DFT results

| formula | case | theory | Hirshfeld charge on the Pt atom [e] | Hirshfeld charge on each Cl atom [e] | Hirshfeld charge on the tetramethylethylenediamine ligand [e] |
|---|---|---|---|---|---|
| gaseous PtCl2(tmeda) | name: dichloro(tetramethylethylenediamine)platinum | ωB97X-D3(BJ) | 0.22 | -0.34 | 0.46 |